PbCdSSe (R3m), +1.5% biaxial strain in the (0001) plane
functional: vdW-DF-C09
CBM effective mass: 0.21 m0